{"formula": "KNbO₃(001) thin-film capacitor (polar tetragonal P4mm phase) with Rh-terminated RhAl(001) electrodes at zero bias (short circuit)", "case": "16 cation planes thick, ending in NbO2 below and KO above, CsCl-type RhAl strained to fit the film, abrupt single-domain model, polarized toward the top interface, reached by spontaneous reversal from the opposite polarity", "xc": "RPBE on r2SCAN+rVV10 geometries", "remark": "the same calculation in HSE06 missed its lab check; the electrode is strained by up to 5.6%; sensitive to the k-mesh; carriers spilled into the film in r2SCAN+rVV10, so barriers and fields reflect a pinned band edge, not the interface", "electron barrier Φe at the interface with negative bound polarization charge [eV]": -0.05, "electron injection barrier at the electrode to which the polarization points [eV]": -0.22, "hole barrier height for polarization directed away from the interface [eV]": 1.70, "EF − EV at the interface that the polarisation points towards [eV]": 1.86}
{"formula": "a shorted capacitor of polar (Pca21) Hf0.5Zr0.5O2 (001) on Ti-ended TiN(111) and under Ta-ended TaN(111)", "case": "8 cation planes thick, ordered alloy, rock-salt TiN and rock-salt TaN strained to fit the film, abrupt single-domain model, polarization counted from cubic fluorite, polarized toward the top interface", "xc": "r2SCAN+rVV10", "remark": "the same calculation in HSE06 missed its lab check", "electron barrier Φe at the interface with negative bound polarization charge [eV]": 1.02, "electron injection barrier at the electrode to which the polarization points [eV]": 1.80, "hole barrier height for polarization directed away from the interface [eV]": 3.61, "EF − EV at the interface that the polarisation points towards [eV]": 2.82}